First-principles data

Si/Ti-terminated TiSi(210) with one Ti atom 0.8 Å below the surface replaced by Sn, lattice parameters b < c < a, Sn relaxed off-site / rev-vdW-DF2 / h_Sn above the clean-surface top atomic plane: 0.99 Å / Sn off-centering distance: 1.84 Å / shortest d(Sn–Si): 2.81 Å / shortest d(Sn–Ti): 3.38 Å / QTAIM charge of Sn: 0.23 e / maximum relaxation distance of any host atom: 0.18 Å
Si-terminated hexagonal MoSi2(10-11) with Sn in place of one Si atom 4.5 Å below the surface / rev-vdW-DF2 / h_Sn above the clean-surface top atomic plane: -4.48 Å / Sn off-centering distance: 0.05 Å / shortest d(Sn–Mo): 2.65 Å / shortest d(Sn–Si): 2.68 Å / QTAIM charge of Sn: 0.15 e / maximum relaxation distance of any host atom: 0.21 Å
substitutional Sn on the Ti site 1.3 Å below the Si-terminated C49-TiSi2(021) surface, a < c < b axis convention, Sn leaves the site on relaxation / rev-vdW-DF2 (remark: the real surface would probably be partly covered by its own adatoms) / h_Sn above the clean-surface top atomic plane: 0.90 Å / Sn off-centering distance: 2.20 Å / shortest d(Sn–Si): 2.70 Å / QTAIM charge of Sn: 0.38 e / maximum relaxation distance of any host atom: 0.25 Å
Si/Ti-terminated Ti5Si3(0001) with one Ti atom 3.8 Å below the surface replaced by Sn / rev-vdW-DF2 / h_Sn above the clean-surface top atomic plane: -3.75 Å / Sn off-centering distance: 0.10 Å / shortest d(Sn–Ti): 2.63 Å / shortest d(Sn–Si): 2.72 Å / QTAIM charge of Sn: -0.15 e / maximum relaxation distance of any host atom: 0.17 Å